HgSiF6 (R-3) by r²SCAN+rVV10 -> hole effective mass (harmonic mean over directions) 2.626 m_e
NaC2N2Br (C2/m) by DFT-PBEsol (remark: doubtful) -> hole effective mass (harmonic mean over directions) 1.554 m_e
monoclinic CsLi2Au3Br6 (C2/m, No. 12) by DFT-PBEsol (remark: doubtful) -> hole effective mass (harmonic mean over directions) 2.198 m_e
tetragonal Al4P2BiSb (P-4m2, No. 115) by DFT (r2SCAN) (remark: doubtful) -> hole effective mass (harmonic mean over directions) 0.230 m_e
triclinic Al7P4Sb2As (P1, No. 1) by DFT-PBEsol -> hole effective mass (harmonic mean over directions) 0.361 m_e, G_H 39.02 GPa, isotropic Young's modulus in the Voigt–Reuss–Hill (VRH) scheme 99.42 GPa, maximum phonon frequency at Γ (simulation cell) 421.3 cm⁻¹, mixing energy relative to Al7P4Sb3 and Al7P4As3 in the R3 structure 4.432 meV/atom, Poisson's ratio from the Hill-averaged bulk and shear moduli 0.274
SrB2HfO6 (R-3c) by DFT (r2SCAN) (remark: doubtful) -> hole effective mass (harmonic mean over directions) 2.341 m_e
monoclinic Al4TeS3 (Cm, No. 8) by rVV10 -> hole effective mass (harmonic mean over directions) 0.497 m_e, G_H 15.39 GPa, isotropic Young's modulus in the Voigt–Reuss–Hill (VRH) scheme 39.38 GPa, maximum phonon frequency at Γ (simulation cell) 457.2 cm⁻¹, mixing energy relative to AlTe and AlS in the P-3m1 structure 43.72 meV/atom, Poisson's ratio from the Hill-averaged bulk and shear moduli 0.279
tetragonal LiBeP (P4/nmm, No. 129), uniaxial strain ∥ [001]: +1.5% by DFT (LDA) -> hole effective mass (harmonic mean over directions) 0.354 m_e
Fe2Al3Ga (C2) by hybrid DFT (HSE06) -> hole effective mass (harmonic mean over directions) 0.249 m_e, mixing energy relative to FeAl2 and FeGa2 in the Fddd structure -9.407 meV/atom
orthorhombic Ca2ZnAs2 (Cmc21, No. 36) by DFT (r2SCAN) -> hole effective mass (harmonic mean over directions) 0.312 m_e, maximum phonon frequency at Γ (simulation cell) 259.7 cm⁻¹
monoclinic MgZn5S4Te2 (Cm, No. 8) by DFT (r2SCAN) (remark: doubtful) -> hole effective mass (harmonic mean over directions) 0.540 m_e
MgZn7S5Se3 (P3m1) by DFT (r2SCAN) -> hole effective mass (harmonic mean over directions) 0.451 m_e